(100)-oriented Al4GaN2P3 surface (I-4m2, #119), thickness t = 3.6 Å | HISS | theoretical band gap 2.45 eV
Co5MoTi6 (Cmmm, #65) | DFT-HSE06 | theoretical band gap 0.00 eV
CaSn2Te3, (001) film, about 13 Å thick ({110} on the underlying cubic axes) | DFT-HSE06 | theoretical band gap 0.49 eV
Ni4Zr3Si2 (P-62m, #189) | DFT-PBEsol | theoretical band gap 0.00 eV
(010)-oriented Al2GaP2Sb surface (Cm, #8), thickness t = 4.0 Å | DFT-HSE06 | theoretical band gap 2.55 eV
(001)-oriented rutile HfO2 surface (P4_2/mnm, #136), thickness t = 6.4 Å | DFT-PBEsol | theoretical band gap 4.24 eV; vs expt.: bulk HfO2 (phase not stated): band gap 5.5 eV
(110)-oriented Al4Co5W surface (P4/mmm, #123), thickness t = 5.9 Å | DFT-HSE06 | theoretical band gap 0.00 eV
Ga2In2PSb3 (R-3m, #166) | DFT-r2SCAN | theoretical band gap 0.00 eV